BaO5PbS [Cm]
functional: DFT-PBEsol
remark: doubtful: it includes the strain energy of another functional's geometry
energy of mixing from Pb2SO5 and Ba2SO5 in the C2/m structure: -40.44 meV/atom